Bi2SeS2 in R-3m / hybrid DFT (HSE06) / calculated band gap: 1.22 eV